Within DFT-PBEsol, CaB2O3F2 [P31m, No. 157] (on the lattice of SrB2O3F2) is found to have a harmonic mean of the directional hole effective masses of 1.746 m0, an elastic stiffness coefficient c11 of 189.6 GPa, an elastic stiffness coefficient c12 of 56.56 GPa, an elastic stiffness coefficient c13 of -10.58 GPa and an elastic stiffness coefficient c33 of 96.52 GPa.
RbZnCoH6 [P312] was studied in DFT-r2SCAN, where its harmonic mean of the directional hole effective masses equals 2.078 m0, its Hill shear modulus equals 19.38 GPa, its modulus of elasticity (Hill average) equals 50.16 GPa, its elastic stiffness coefficient c11 equals 92.52 GPa and its elastic stiffness coefficient c12 equals 34.72 GPa.
Within DFT-PBEsol, Cs4Rb4ZnHgBi4 [C2/m, No. 12] (at 0.5 GPa) (remark: doubtful) is found to have a harmonic mean of the directional hole effective masses of 1.017 m0.
ZrSiC2 [P3m1, No. 156] (-1.5% biaxial strain in the (0001) plane) was studied in DFT-r2SCAN, where its harmonic mean of the directional hole effective masses equals 0.280 m0, its total energy per atom referenced to zero strain equals 5.706 meV atom⁻¹ and its average in-plane normal stress (+ tensile, − compressive) equals -4.652 GPa.
C2H8Cl2N4O2Zn [P-1, No. 2] was studied in DFT-PBEsol (remark: doubtful), where its harmonic mean of the directional hole effective masses equals 5.303 m0.
wurtzite-kesterite Ag2ZnSiS4 (+1.5% uniaxial strain along [001]) was studied in PBEsol+D3, where its harmonic mean of the directional hole effective masses equals 0.922 m0.
Within optB88-vdW, Sr3Y4O9 [R3, No. 146] (remark: doubtful) is found to have a harmonic mean of the directional hole effective masses of 1.849 m0.
C18H10S4 [P-1, No. 2] was studied in rVV10 (remark: doubtful), where its harmonic mean of the directional hole effective masses equals 1.590 m0.
Within DFT-r2SCAN, BeAg2GeO4 [I-4, No. 82] is found to have a harmonic mean of the directional hole effective masses of 2.801 m0, a Hill shear modulus of 31.98 GPa, a modulus of elasticity (Hill average) of 88.67 GPa, an elastic stiffness coefficient c11 of 191.2 GPa and an elastic stiffness coefficient c12 of 113.3 GPa.
Within vdW-DF3-opt2, ZrSi5N8 [I-4, No. 82] (remark: doubtful) is found to have a harmonic mean of the directional hole effective masses of 1.627 m0.
V2GaCl6 [C2/m, No. 12] was studied in r2SCAN+rVV10 (remark: doubtful), where its harmonic mean of the directional hole effective masses equals 5.143 m0.
W2VReS8 [Imm2, No. 44] was studied in rev-vdW-DF2, where its harmonic mean of the directional hole effective masses equals 0.820 m0.
Within DFT-HSE06, ScInO3 [Pmn2_1, No. 31] (on the lattice of YScO3) (remark: doubtful) is found to have a harmonic mean of the directional hole effective masses of 1.964 m0.
CaSb4 [P21/c] was studied in DFT-HSE06 (remark: doubtful), where its harmonic mean of the directional hole effective masses equals 0.486 m0.
MgPb2ZnS4 [I-4] (at 4 GPa) was studied in DFT-r2SCAN, where its harmonic mean of the directional hole effective masses equals 1.268 m0.
BaTiO3 [Amm2] (+4.5% shear strain between [010] and [100]) was studied in DFT (LDA) (remark: doubtful), where its harmonic mean of the directional hole effective masses equals 1.423 m0.
Within non-SCC DFTB+LJ (tight binding), C4H12Si [Pnma, No. 62] (at 8 GPa) (remark: doubtful) is found to have a harmonic mean of the directional hole effective masses of 5.835 m0.
Pb2Ti3O8 [C2/m, No. 12] was studied in DFT-r2SCAN, where its harmonic mean of the directional hole effective masses equals 0.653 m0.
RbK4CuAs2 [R-3m, No. 166] (on the lattice of RbK4CuSb2) was studied in DFT-r2SCAN (remark: doubtful), where its harmonic mean of the directional hole effective masses equals 1.139 m0.
Pb3CdSe2Te2 [R-3m, No. 166] (+0.75% biaxial strain in the (11-20) plane) was studied in DFT-PBEsol, where its harmonic mean of the directional hole effective masses equals 0.409 m0, its total energy per atom referenced to zero strain equals 0.663 meV atom⁻¹ and its average in-plane normal stress (+ tensile, − compressive) equals 0.522 GPa.
Ga7AlTe3Se5 [P3m1, No. 156] (-0.75% biaxial strain in the (0001) plane) was studied in r2SCAN+D3(BJ), where its harmonic mean of the directional hole effective masses equals 0.350 m0, its total energy per atom referenced to zero strain equals 1.109 meV atom⁻¹ and its average in-plane normal stress (+ tensile, − compressive) equals -0.840 GPa.
MgAgAs-type TiPtGe (-1.2% biaxial strain in the (110) plane) was studied in DFT-PBEsol, where its harmonic mean of the directional hole effective masses equals 0.667 m0, its total energy per atom referenced to zero strain equals 4.912 meV atom⁻¹ and its average in-plane normal stress (+ tensile, − compressive) equals -3.600 GPa.
HgZn5S4Te2 [R3] was studied in r2SCAN-L, where its harmonic mean of the directional hole effective masses equals 0.332 m0.
Within DFT-PBEsol, zinc-blende AlP is found to have a harmonic mean of the directional hole effective masses of 0.343 m0.
Within r2SCAN+rVV10, TiPtS3Se [Pm, No. 6] is found to have a harmonic mean of the directional hole effective masses of 0.830 m0, a Hill shear modulus of 25.14 GPa, a modulus of elasticity (Hill average) of 62.68 GPa and a Poisson's ratio (Hill) of 0.247.
Within HLE16, Ga6P4SbAs [C222, No. 21] is found to have a harmonic mean of the directional hole effective masses of 0.211 m0.
MnTiF6 [P-1, No. 2] was studied in HSEsol (remark: doubtful), where its harmonic mean of the directional hole effective masses equals 1.511 m0.
Within DFT-PBEsol, Al3P2As [P3m1, No. 156] is found to have a harmonic mean of the directional hole effective masses of 0.311 m0, a Hill shear modulus of 43.57 GPa, a modulus of elasticity (Hill average) of 111.0 GPa, an elastic stiffness coefficient c11 of 148.4 GPa and an elastic stiffness coefficient c12 of 52.96 GPa.
Within SCAN+rVV10, Mg2Hg2S3Se [R3m, No. 160] is found to have a harmonic mean of the directional hole effective masses of 0.254 m0 and a median energy of optical transitions of 5.081 eV.
Within mBJ, RaAgSF [P4/nmm, No. 129] (+3% uniaxial strain along [001]) is found to have a harmonic mean of the directional hole effective masses of 1.250 m0.
Within DFT-PBEsol, delafossite AgAlO2 [R-3m, No. 166] (+1.5% uniaxial strain along [11-20], other dimensions held) (remark: doubtful) is found to have a harmonic mean of the directional hole effective masses of 1.145 m0.
Within r2SCAN+rVV10, In2Al2B3N7 [Imm2, No. 44] is found to have a harmonic mean of the directional hole effective masses of 0.729 m0.